Computed values

Formula & Space group & Case & Theory & Remark & Formation energy [eV] \\
\hline
AlN & F-43m & neutral N vacancy, 32-atom cell, N-rich & PBEsol & - & 5.88 \\
In3AlAs4 & R3m & neutral As-on-In antisite (site 3 of 3), 32-atom cell, from the pure elements & PBE & doubtful: it includes the strain energy of another functional's geometry & 1.46 \\
beryllium selenide (BeSe) & P6$_{3}$mc & neutral Se monovacancy (VSe), in-plane strain: -3% biaxial, plane: (0001), cell size: 36 atoms, μ_Se at the Se-rich limit & PBE & doubtful: it includes the strain energy of another functional's geometry & 4.12 \\
Ge$_{4}$Si & I-4m2 & neutral Ge monovacancy (VGe) (site 2 of 5), in the silicon-rich limit, using a cell of 50 atoms & PET-OMat-S (machine-learned potential) & - & 2.88 \\
face-centered cubic metallic silver & - & neutral O in an interstitial position ($\mathrm{O_{i}}$), 27-atom supercell, referenced to the pure elements & MACE-MPA-0 (machine-learned potential) & - & 0.28 \\
Zr3CN & R-3 & neutral C interstitial, 30-atom cell, from the pure elements & PBE & doubtful: it includes the strain energy of another functional's geometry & -1.46 \\
lanthanum aluminium oxide (LaAlO$_{3}$) & Imma & neutral Al monovacancy (VAl), 40-atom supercell, referenced to the pure elements & MACE-MPA-0 (machine-learned potential) & - & 10.96 \\
Zr6CN5 & P-3m1 & neutral Zr vacancy (site 3 of 3), 36-atom cell, from the pure elements & LDA & doubtful: it includes the strain energy of another functional's geometry & 4.26 \\
Zr2PdNiSn2 & R3m & neutral Pd-on-Zr antisite (10-fold site), 24-atom cell, from the pure elements & MACE-MPA-0 (machine-learned potential) & - & 2.17 \\
chalcopyrite CGSe & I-42d & neutral Cu-on-Se antisite defect (CuSe), 32-atom supercell, referenced to the pure elements & MACE-MPA-0 (machine-learned potential) & - & 2.62 \\
Mo$_{2}$W$_{2}$Se$_{5}$Te$_{3}$ & P3m1 & neutral Mo-on-W antisite defect (MoW) (next to 6 Se), 36-atom supercell, referenced to the pure elements & vdW-DF-C09 & doubtful: it includes the strain energy of another functional's geometry & -0.49 \\
Nb2CN & P3m1 & neutral H interstitial, 36-atom cell, from the pure elements & PW91 & doubtful: it includes the strain energy of another functional's geometry & -0.44 \\
TaMo$_{2}$NbS$_{8}$ & P-6m2 & neutral Ta-on-Mo antisite defect (TaMo), 36-atom supercell, referenced to the pure elements & PBE+D3(BJ) & - & -0.49 \\
NbTiC$_{2}$ & R-3m & neutral Nb monovacancy (VNb), 28-atom supercell, referenced to the pure elements & r2SCAN & - & 6.20 \\
VNbN$_{2}$ & Pmma & neutral Nb-on-vanadium antisite defect ($\mathrm{Nb_{V}}$), 32-atom supercell, referenced to the pure elements & PBEsol & doubtful: it includes the strain energy of another functional's geometry & -0.31 \\
GaAlN2 & P3m1 & neutral N vacancy (next to 1 Al and 3 Ga), 32-atom cell, from the pure elements & PBE & - & 3.65 \\
InTe & P-6m2 & neutral Te vacancy (site 2 of 2), 32-atom cell, Te-rich & rev-vdW-DF2 & doubtful & 2.17 \\
β-AlGaO$_{3}$ & - & neutral O monovacancy (VO) (next to 2 Al and 1 Ga), 30-atom supercell, referenced to the pure elements & SevenNet-l3i5 (machine-learned potential) & - & 6.25 \\
TiHf$_{2}$C$_{3}$ & P-3m1 & neutral O in an interstitial position ($\mathrm{O_{i}}$), 24-atom supercell, referenced to the pure elements & r²SCAN+rVV10 & doubtful: it includes the strain energy of another functional's geometry & 0.87 \\
Hf$_{3}$CN$_{2}$ & C2/m & neutral Hf monovacancy (VHf) (site 2 of 2), 30-atom supercell, referenced to the pure elements & PBEsol & - & 4.29 \\
Zn$_{5}$CdS$_{6}$ & P3m1 & neutral S monovacancy (VS) (site 3 of 6), 36-atom supercell, referenced to the pure elements & PBE & - & 3.11 \\
Mo$_{3}$NbCN$_{3}$ & P3m1 & neutral N monovacancy (VN) (site 1 of 3), 32-atom supercell, referenced to the pure elements & LDA & doubtful: it includes the strain energy of another functional's geometry & 2.83 \\
InSb$_{3}$S$_{6}$ & Cm & neutral S monovacancy (VS) (site 1 of 6), 30-atom supercell, referenced to the pure elements & PET-MAD-S 1.6+D3(BJ) (machine-learned potential) & - & 1.55 \\
LaBN$_{2}$ & P-1 & neutral native B interstitial ($\mathrm{B_{i}}$), 24-atom supercell, referenced to the pure elements & PBE & doubtful: it includes the strain energy of another functional's geometry & 3.82 \\
Ti$_{2}$SiGe & C2/m & neutral Ge monovacancy (VGe), 28-atom supercell, referenced to the pure elements & LDA & doubtful: it includes the strain energy of another functional's geometry & 2.22 \\
SnGe4STe4 & Cm & neutral Sn-on-Ge antisite (site 4 of 4), 30-atom cell, from the pure elements & rev-vdW-DF2 & doubtful: it includes the strain energy of another functional's geometry & -0.24 \\
Y9Sc2InN12 & C2/m & neutral Sc-on-Y antisite (site 2 of 4), 24-atom cell, from the pure elements & PET-MAD-S 1.6+D3(BJ) (machine-learned potential) & - & -0.10 \\
Ga$_{8}$AuSb & C2 & neutral Ga monovacancy (VGa) (3-fold site), 30-atom supercell, referenced to the pure elements & PBE & - & 0.41 \\
MnRbSb & P4/nmm & neutral H in an interstitial position ($\mathrm{H_{i}}$), -1.5% biaxial strain in the (001) plane of the ordered structure, 24-atom supercell, referenced to the pure elements & PBEsol & - & 0.40 \\
LuY$_{2}$LaO$_{6}$ & P3m1 & neutral O monovacancy (VO) (next to 3 La, 6 O and 3 Y), 30-atom supercell, referenced to the pure elements & PBE & doubtful: it includes the strain energy of another functional's geometry & 6.42 \\
BiSbSeTe$_{2}$ & P1 & neutral native Te interstitial ($\mathrm{Te_{i}}$), 30-atom supercell, referenced to the pure elements & PET-OMat-S+D3(BJ) (machine-learned potential) & - & 1.41 \\
HgZnSTe & P3m1 & neutral Te monovacancy (VTe), 36-atom supercell, referenced to the pure elements & PBE+D4 & doubtful: it includes the strain energy of another functional's geometry & 1.99 \\